First-principles data

r²SCAN run on La2Ru2Zn2C (C2/m) finished: reflectance (λ = 450 nm) = 53 %, reflectance (λ = 550 nm) = 53 %, reflectance (λ = 633 nm) = 53 %, reflectance (λ = 650 nm) = 53 %
r²SCAN run on Ba2PdPt4As3 (P-4m2, tetragonal) finished: reflectance (λ = 450 nm) = 44 %, reflectance (λ = 550 nm) = 48 %, reflectance (λ = 633 nm) = 43 %, reflectance (λ = 650 nm) = 44 %
r²SCAN run on Ti2NbAl5 (I4/mmm, tetragonal) finished: reflectance (λ = 450 nm) = 50 %, reflectance (λ = 550 nm) = 53 %, reflectance (λ = 633 nm) = 56 %, reflectance (λ = 650 nm) = 55 %
r²SCAN run on Sc6CoRu (I4/mmm, tetragonal) finished: reflectance (λ = 450 nm) = 45 %, reflectance (λ = 550 nm) = 46 %, reflectance (λ = 633 nm) = 45 %, reflectance (λ = 650 nm) = 45 %